Simulation summary

[r2SCAN+rVV10] triclinic C14H13BrCl2N2O2PtS (space group P-1): quadrupole coupling size (Br) = 534 MHz, highest NQR line (Br) = 268 MHz